Computed values

compound & case & functional & remark & bond length Co-H [Å] & shortest bond length Co-Co [Å] & longest bond length Co-Co [Å] \\
\hline
pristine cobalt (0001) substrate & surface Co atom (bonded to H and 9 Co; level with the adsorbate-free surface's top heavy atom; one of 2 alike) beside reacted BuSH (split into C4H9S (on Co) and H (on Co)), θ = 1.19 nm⁻² & r2SCAN+rVV10 & other products may be lower & 1.73 & 2.41 & 2.47 \\